DFT results

Tl2AgTaS4 (thallium silver tantalum sulfide) (space group Cm, no. 8) was studied in r²SCAN+rVV10, where its magnetic moment per atom equals 0.00 μB/atom.